Simulation summary

We ran rev-vdW-DF2 on CH$_3$C(CH$_2$)CH$_3$ adsorbed on the N-terminated (10-11) surface of ε-TaN and found that its nearest surface Ta distance from adsorbate C is 2.27 angstrom, its nearest surface Ta distance from adsorbate H is 2.17 angstrom and its d$_{max}$(C-C) within the adsorbate is 1.53 angstrom.